DFT results

hydroxylated monoclinic HfO$_2$(001) surface (7.6 bridging OH/nm²), Hf atom (in ClHf; bonded to Cl, and to 4 O of the surface) of the adsorbed product of the step O-H* + (O)2HfCl2* → (O)3HfCl* + HCl (earlier: HfCl4 binds at O-H and loses Cl as HCl, then the grafted group loses Cl as HCl to another O-H), coverage 0.95 per nm² by r²SCAN ΔSCF on r²SCAN+rVV10 geometries (remark: its lab check passed, but had no case like this; its calibration, in a metal, may not carry over; the product may have lower forms; less sure for a transition metal in a compound) -> Hf 4f7/2 binding energy (referenced to the vacuum level of the adsorbate-free surface, calibrated to one measured line) 21.05 eV